Simulation summary

We ran r²SCAN+D3(BJ) on BiSbSe4 (space group P-1) and found that its mean distance from Bi to its 5 nearest neighbours is 2.898 Å.